First-principles data

amorphous In-Ga oxide (In:Ga = 3:1), In atom (with a share of the trapped electrons; neighbours O at 2.07, 2.15, 2.16 and 2.19 Å; nearest metal In at 2.87 Å; 2.19 Å from the defect) at an O vacancy (charge 0; the missing O was bonded to 4 In; nearest metals In at 1.8 Å, In at 2.2 Å, In at 2.3 Å, In at 2.4 Å and Ga at 3.6 Å) by LAK on r2SCAN geometries (remark: such values missed their lab check, which had only other elements; a learned potential made the glass) => nuclear quadrupole interaction constant C_Q(¹¹⁵In) 240 MHz, electric field gradient asymmetry parameter 0.69
low-density a-InGaZnO4 (ρ = 5.53 g/cm³), In atom (bonded to 5 O; 3.54 Å from the defect) at an O vacancy holding one H (charge -1; as H on metal; the missing O was bonded to 1 In and 2 Ga; nearest metals Ga at 1.6 Å, In at 2.1 Å, Ga at 2.5 Å, Zn at 3.4 Å and In at 3.5 Å) by DFT (r2SCAN) (remark: such values missed their lab check, which had only other elements; a learned potential made the glass; metals trap two of the electrons, and in HSE06 such forms are almost never as stable as charge +1; includes a lasting rearrangement of the glass) => nuclear quadrupole interaction constant C_Q(¹¹⁵In) -138 MHz, electric field gradient asymmetry parameter 0.47
non-crystalline In–Ga–Zn oxide with [In]:[Ga]:[Zn] = 3:1:2, In atom (bonded to 5 O; 3.83 Å from the defect) at an O vacancy (charge +2; the missing O was bonded to 3 In and 1 Zn; nearest metals In at 2.4 Å, In at 2.5 Å, In at 2.6 Å, Zn at 2.8 Å and In at 3.5 Å) by LAK on r2SCAN geometries (remark: such values missed their lab check, which had only other elements; a learned potential made the glass) => nuclear quadrupole interaction constant C_Q(¹¹⁵In) -354 MHz
non-crystalline In–Ga–Zn oxide with [In]:[Ga]:[Zn] = 4:2:3, In atom (bonded to 5 O and 1 H; to 5 O without the defect; 2.05 Å from the defect) at an O vacancy holding one H (charge -1; as H on metal; the missing O was bonded to 3 In and 1 Zn; nearest metals In at 1.9 Å, In at 2.2 Å, In at 2.2 Å, In at 2.4 Å and Zn at 2.9 Å) by LAK on r2SCAN geometries (remark: such values missed their lab check, which had only other elements; a learned potential made the glass; it may ionize in a larger cell; metals trap two of the electrons, and in HSE06 such forms are almost never as stable as charge +1) => nuclear quadrupole interaction constant C_Q(¹¹⁵In) 265 MHz
non-crystalline In–Ga–Zn oxide with [In]:[Ga]:[Zn] = 5:1:3, In atom (bonded to 4 O; to 5 O without the defect; 2.88 Å from the defect) at interstitial H (charge -1; as a hydroxyl; nearest metals Zn at 2.4 Å, Zn at 2.5 Å, In at 2.5 Å, In at 2.9 Å and In at 3.3 Å) by LAK on r2SCAN geometries (remark: such values missed their lab check, which had only other elements; a learned potential made the glass; it may ionize in a larger cell; metals trap two of the electrons, and in HSE06 such forms are almost never as stable as charge +1; includes a lasting rearrangement of the glass) => nuclear quadrupole interaction constant C_Q(¹¹⁵In) -151 MHz
amorphous indium zinc oxide with an atomic In:Zn ratio of 5:1, In atom (bonded to 6 O; 2.85 Å from the defect) at interstitial H (charge +1; as a hydroxyl; nearest metals In at 2.5 Å, In at 2.7 Å, In at 2.8 Å, In at 2.8 Å and In at 2.9 Å) by DFT (r2SCAN) (remark: such values missed their lab check, which had only other elements; a learned potential made the glass) => nuclear quadrupole interaction constant C_Q(¹¹⁵In) -219 MHz, electric field gradient asymmetry parameter 0.72
amorphous In2O3 (a-In2O3), In atom (bonded to 5 O at 2.05 to 2.20 Å), pristine structure from quench run 4 by HSE06 on r2SCAN geometries (remark: such values missed their lab check, which had only other elements; a learned potential made the glass) => nuclear quadrupole interaction constant C_Q(¹¹⁵In) -225 MHz
non-crystalline In–Ga–Zn oxide with [In]:[Ga]:[Zn] = 4:1:1, In atom (bonded to 5 O and 1 H; to 5 O without the defect; 2.37 Å from the defect) at interstitial H (charge -1; as H on metal; nearest metals Zn at 1.7 Å, In at 2.3 Å, In at 2.4 Å, In at 2.5 Å and In at 3.0 Å) by LAK on r2SCAN geometries (remark: such values missed their lab check, which had only other elements; a learned potential made the glass; usually not the lowest form at this charge; includes a lasting rearrangement of the glass) => nuclear quadrupole interaction constant C_Q(¹¹⁵In) -170 MHz
amorphous In-Ga-Zn oxide (In:Ga:Zn = 3:1:1), In atom (bonded to 5 O; 3.85 Å from the defect) at an O vacancy (charge 0; the missing O was bonded to 1 In and 3 Zn; nearest metals In at 1.2 Å, Zn at 2.0 Å, Zn at 2.4 Å, Zn at 2.8 Å and Zn at 3.3 Å) by DFT (r2SCAN) (remark: such values missed their lab check, which had only other elements; a learned potential made the glass) => nuclear quadrupole interaction constant C_Q(¹¹⁵In) -101 MHz, electric field gradient asymmetry parameter 0.81
amorphous In-Ga oxide (In:Ga = 1:1), In atom (bonded to 5 O and 1 H; to 5 O without the defect; 1.85 Å from the defect) at an O vacancy holding one H (charge +1; as H on metal; the missing O was bonded to 2 In and 1 Ga; nearest metals In at 1.8 Å, In at 2.0 Å, Ga at 2.8 Å, In at 3.6 Å and Ga at 3.7 Å) by LAK on r2SCAN geometries (remark: such values missed their lab check, which had only other elements; a learned potential made the glass; includes a lasting rearrangement of the glass) => nuclear quadrupole interaction constant C_Q(¹¹⁵In) -236 MHz
non-crystalline In–Ga–Zn oxide with [In]:[Ga]:[Zn] = 1:1:2, In atom (bonded to 6 O; 3.50 Å from the defect) at interstitial H (charge -1; as a hydroxyl; nearest metals Zn at 2.4 Å, Zn at 2.4 Å, Zn at 2.5 Å, Ga at 2.8 Å and In at 3.0 Å) by LAK on r2SCAN geometries (remark: such values missed their lab check, which had only other elements; a learned potential made the glass; it may ionize in a larger cell; metals trap two of the electrons, and in HSE06 such forms are almost never as stable as charge +1) => nuclear quadrupole interaction constant C_Q(¹¹⁵In) 251 MHz
non-crystalline In–Ga–Zn oxide with [In]:[Ga]:[Zn] = 10:1:1, In atom (bonded to 6 O; 3.64 Å from the defect) at interstitial H (charge -1; as H on metal; nearest metals In at 1.9 Å, In at 2.2 Å, In at 2.6 Å, In at 3.2 Å and In at 3.3 Å) by LAK on r2SCAN geometries (remark: such values missed their lab check, which had only other elements; a learned potential made the glass; usually not the lowest form at this charge) => nuclear quadrupole interaction constant C_Q(¹¹⁵In) 276 MHz